| formula | symmetry | theory | theoretical bandgap energy [eV] |
|---|---|---|---|
| Mg2P2Sr | P-3m1 | DFT-HSE06 | 2.11 |